Li4CaSb2 (R-3m) by HISS+SOC => calculated smallest direct gap 2.325 eV